ferroelectric Pca2_1 HfO2(001) film sandwiched between Ti-terminated TiN(111) electrodes under short-circuit conditions, 8 cation planes thick, rock-salt TiN strained to fit the film, abrupt single-domain model, polarization counted from cubic fluorite, with 1 O removed for each outermost cation at its top interface, polarized away from the top interface
functional: PBEsol with a finer k-mesh on r2SCAN+rVV10 geometries
remark: not checked against measurements; an energy is sensitive to spin; includes any change in the interface's reconstruction
energy of the oxygen-poor interface relative to the stoichiometric one (uncorrected, chemical potential set by O2 at 0 K): 5.37 eV per O removed